compound & space group & case & method & remark & result \\
\hline
hydrogenated silicon-rich silicon nitride (SRN, a-SiN:H, H atomic fraction 13%) represented by Si$_{52}$N$_{56}$H$_{16}$ & - & one N2 molecule, min.-energy site, 1 cell, d(center–nearest atom) = 2.24 Å in pristine glass, min. contact d(N···H) = 2.14 Å & rev-vdW-DF2 on r²SCAN+rVV10 geometries & not checked against measurements; the glass is a bond-switching model; for the intact gas, which may also react with the glass & solution energy (from the free gas, negative if bound) 0.17 eV \\
ditantalum nitride (Ta$_2$N) & P$\bar{3}$1m, no. 162 & Os$_{Ta}$ center & PBEsol on r²SCAN geometries & not checked against measurements & solution energy (against bulk Os and bulk Ta) 2.83 eV \\
Ta$_4$N$_5$ & I4/m, no. 87 & Sb$_{Ta}$ center, element-rich limits at μ$_i$ = μ$_i$(pure element) or where a vacancy formation energy reaches zero, other compounds neglected & PBEsol on r²SCAN geometries & not checked against measurements & solution energy (Ta-rich, Sb from bulk Sb) 6.64 eV; solution energy (N-rich, Sb from bulk Sb) 3.81 eV \\
tantalum nitride (TaN) & P$\bar{6}$m2, no. 187 & Ir$_{Ta}$ center, element-rich limits at μ$_i$ = μ$_i$(pure element) or where a vacancy formation energy reaches zero, other compounds neglected & r²SCAN & not checked against measurements; may not be converged with the cell's size & solution energy (Ta-rich, Ir from bulk Ir) 5.08 eV; solution energy (N-rich, Ir from bulk Ir) 2.43 eV \\
WSi2 & I4/mmm & Ge on W's site & optB86b-vdW on r²SCAN geometries & not checked against measurements; may not be converged with the cell's size & solution energy (against bulk Ge and bulk W) 5.14 eV \\
nickel disilicide (NiSi$_2$) & Fm$\bar{3}$m, no. 225 & Au$_{Ni}$ center & RPBE on r²SCAN geometries & not checked against measurements & solution energy (against bulk Au and bulk Ni) 2.39 eV \\
non-crystalline Y$_2$Si$_2$O$_7$ & - & one N2 molecule, min.-energy site, 1 cell, d(center–nearest atom) = 2.47 Å in pristine glass, min. contact d(N···O) = 2.54 Å & rev-vdW-DF2 on r²SCAN+rVV10 geometries & not checked against measurements; a learned potential made the glass & solution energy (from the free gas, negative if bound) 0.37 eV \\
interstitial Ga in amorphous Ta$_2$O$_5$ & - & charge +3, Fermi level at the gap centre, ⟨lowest-energy site⟩ averaged over the simulation cells & r²SCAN & not checked against measurements; a learned potential made the glass & solution energy (against bulk Ga) -2.43 eV; solution energy (against a free Ga atom) -5.27 eV \\
zirconium nitride (ZrN) & Fm$\bar{3}$m, no. 225 & K$_{Zr}$ center, element-rich limits at μ$_i$ = μ$_i$(pure element) or where a vacancy formation energy reaches zero, other compounds neglected & optB86b-vdW on r²SCAN geometries & not checked against measurements & solution energy (Zr-rich, K from bulk K) 4.03 eV; solution energy (N-rich, K from bulk K) 1.21 eV \\
titanium aluminide (TiAl) & P4/mmm, no. 123 & bound Cl–vacancy pair, with the vacancy on the Al site,, Cl coordinated by 4 Ti and 4 Al, vacancy formation energy included, Cl referenced to Cl$_2$ gas and removed Al to elemental Al & r²SCAN & not checked against measurements; run without spin, though r2SCAN would give the crystal moments & solution energy (without zero-point energy) 1.68 eV; solution energy (with zero-point energy) 1.71 eV \\
divanadium nitride (V$_2$N) & P$\bar{3}$1m, no. 162 & Zn$_{V}$ center, element-rich limits at μ$_i$ = μ$_i$(pure element) or where a vacancy formation energy reaches zero, other compounds neglected & PBEsol on r²SCAN geometries & not checked against measurements & solution energy (V-rich, Zn from bulk Zn) 2.73 eV; solution energy (N-rich, Zn from bulk Zn) 1.04 eV \\
ruthenium(IV) oxide (RuO$_2$) & P4$_2$/mnm, no. 136 & Ar$_{i}$ center, favoured position for Ar, neighbours 7 O and 1 Ru, strong Ru relaxation off the ideal lattice, isolated Ar atom as reference & RPBE on rescaled r²SCAN geometries & not checked against measurements; run without spin, though r2SCAN would give the crystal moments; the small cell strains the interstitial, raising its energy & solution energy (without zero-point energy) 8.38 eV; solution energy (with zero-point energy from r2SCAN) 8.44 eV \\
rhodium aluminide (RhAl) & Pm$\bar{3}$m, no. 221 & Ta$_{Al}$ center, element-rich limits at μ$_i$ = μ$_i$(pure element) or where a vacancy formation energy reaches zero, other compounds neglected & optB86b-vdW on r²SCAN geometries & not checked against measurements; may not be converged with the cell's size & solution energy (Rh-rich, Ta from bulk Ta) -0.17 eV; solution energy (Al-rich, Ta from bulk Ta) 1.56 eV \\
interstitial Mo in amorphous Al$_2$SiO$_5$ & - & charge +3, Fermi level at the gap centre, ⟨lowest-energy site⟩ averaged over the simulation cells & DD-PBE0 on r²SCAN geometries & not checked against measurements; a learned potential made the glass & solution energy (against a free Mo atom) -3.31 eV \\
dimolybdenum carbide (Mo$_2$C) & Pbcn, no. 60 & bound S–vacancy pair, with the vacancy on the C site,, S coordinated by 6 Mo, vacancy formation energy included, S referenced to S$_2$ gas and removed C to elemental C & r²SCAN+rVV10 on rescaled r²SCAN geometries & not checked against measurements & solution energy (without zero-point energy) 1.19 eV; solution energy (with zero-point energy from r2SCAN) 1.25 eV \\
diniobium nitride (Nb$_2$N) & P$\bar{3}$1m, no. 162 & Pd$_{Nb}$ center & PBEsol on r²SCAN geometries & not checked against measurements & solution energy (against bulk Pd and bulk Nb) 2.40 eV \\